Calculated properties

## gas-phase reaction TeH(SiH3) → TeH + SiH3
a collision-limit estimate on ωB97M(2)//PBE0-D3(BJ) results
remark: not checked against measurements; spin-orbit coupling is treated only roughly
log10 of an upper bound on the high-pressure rate constant in s⁻¹ (200 °C): -12.4
log10 of an upper bound on the high-pressure rate constant in s⁻¹ (300 °C): -7.4
log10 of an upper bound on the high-pressure rate constant in s⁻¹ (400 °C): -3.8

## the gas-phase reaction AlF3(OH2) → AlF3 + H2O
a collision-limit estimate on r2SCAN-D4//PBE0-D3(BJ) results
remark: not checked against measurements
log10 of an upper bound on the high-pressure rate constant in s⁻¹ (200 °C): 2.5
log10 of an upper bound on the high-pressure rate constant in s⁻¹ (300 °C): 4.9
log10 of an upper bound on the high-pressure rate constant in s⁻¹ (400 °C): 6.5

## gas-phase reaction RuI3 → RuI2 + I
a collision-limit estimate on CCSD(T)//PBE0-D3(BJ) results
remark: not checked against measurements; spin-orbit coupling is treated only roughly; the program warned about an electronic state
log10 of an upper bound on the high-pressure rate constant in s⁻¹ (200 °C): -1.1
log10 of an upper bound on the high-pressure rate constant in s⁻¹ (300 °C): 1.8
log10 of an upper bound on the high-pressure rate constant in s⁻¹ (400 °C): 3.8

## gas-phase reaction In(OEt)3 → In(OEt)2 + OEt
a collision-limit estimate on CCSD(T)//PBE0-D3(BJ) results
remark: not checked against measurements
log10 of an upper bound on the high-pressure rate constant in s⁻¹ (200 °C): -13.1
log10 of an upper bound on the high-pressure rate constant in s⁻¹ (300 °C): -7.3
log10 of an upper bound on the high-pressure rate constant in s⁻¹ (400 °C): -3.2

## gas-phase reaction ZnMe(OSiMe3) → ZnMe + OSiMe3
a collision-limit estimate on ωB97M(2)//PBE0-D3(BJ) results
remark: not checked against measurements
log10 of an upper bound on the high-pressure rate constant in s⁻¹ (200 °C): -32.9
log10 of an upper bound on the high-pressure rate constant in s⁻¹ (300 °C): -24.1
log10 of an upper bound on the high-pressure rate constant in s⁻¹ (400 °C): -17.8

## the gas-phase reaction Zr(SiMe3)Cl3 → ZrCl3 + SiMe3
a collision-limit estimate on ωB97M(2)//PBE0-D3(BJ) results
remark: not checked against measurements
log10 of an upper bound on the high-pressure rate constant in s⁻¹ (200 °C): -6.6
log10 of an upper bound on the high-pressure rate constant in s⁻¹ (300 °C): -2.1
log10 of an upper bound on the high-pressure rate constant in s⁻¹ (400 °C): 1.1

## gas-phase reaction Ti(iBu)4 → Ti(iBu)3 + iBu
a collision-limit estimate on r2SCAN-D4//PBE0-D3(BJ) results
remark: not checked against measurements
log10 of an upper bound on the high-pressure rate constant in s⁻¹ (200 °C): -6.4
log10 of an upper bound on the high-pressure rate constant in s⁻¹ (300 °C): -1.6
log10 of an upper bound on the high-pressure rate constant in s⁻¹ (400 °C): 1.8

## gas-phase reaction SnH3I → SnH2I + H
a collision-limit estimate on ωB97M(2)//PBE0-D3(BJ) results
remark: not checked against measurements
log10 of an upper bound on the high-pressure rate constant in s⁻¹ (200 °C): -16.9
log10 of an upper bound on the high-pressure rate constant in s⁻¹ (300 °C): -10.9
log10 of an upper bound on the high-pressure rate constant in s⁻¹ (400 °C): -6.8

## the gas-phase reaction TiCpMe3 → TiCpMe2 + Me
a collision-limit estimate on r2SCAN-D4//PBE0-D3(BJ) results
remark: not checked against measurements
log10 of an upper bound on the high-pressure rate constant in s⁻¹ (200 °C): -7.7
log10 of an upper bound on the high-pressure rate constant in s⁻¹ (300 °C): -3.3
log10 of an upper bound on the high-pressure rate constant in s⁻¹ (400 °C): -0.2

## gas-phase reaction Ge(allyl)Cl3 → GeCl3 + allyl
a collision-limit estimate on CCSD(T)//PBE0-D3(BJ) results
remark: not checked against measurements; the program warned about an electronic state
log10 of an upper bound on the high-pressure rate constant in s⁻¹ (200 °C): -11.5
log10 of an upper bound on the high-pressure rate constant in s⁻¹ (300 °C): -6.2
log10 of an upper bound on the high-pressure rate constant in s⁻¹ (400 °C): -2.4

## gas-phase reaction HfCl4(NCMe) → HfCl4 + MeCN, NCMe: acetonitrile
a collision-limit estimate on ωB97M(2)//PBE0-D3(BJ) results
remark: not checked against measurements
log10 of an upper bound on the high-pressure rate constant in s⁻¹ (200 °C): 9.4
log10 of an upper bound on the high-pressure rate constant in s⁻¹ (300 °C): 10.8
log10 of an upper bound on the high-pressure rate constant in s⁻¹ (400 °C): 11.7

## gas-phase reaction Al(iPr)3 → Al(iPr)2 + iPr
a collision-limit estimate on PBE0-D3(BJ) results
remark: not checked against measurements
log10 of an upper bound on the high-pressure rate constant in s⁻¹ (200 °C): -10.7
log10 of an upper bound on the high-pressure rate constant in s⁻¹ (300 °C): -5.4
log10 of an upper bound on the high-pressure rate constant in s⁻¹ (400 °C): -1.6